[r2SCAN+rVV10] single Ir atom adsorbed on monolayer 1T-ZrS2: d_TS(ad–S), shortest, lowest-barrier hop = 2.25 Å, transition-state height above the clean surface's topmost atom, for the lowest-barrier hop = 0.00 Å, q_Bader at the saddle point of the easiest hop = -0.16 e, size of the adatom's Hirshfeld spin moment at the activated state of the easiest hop = 0.47 μB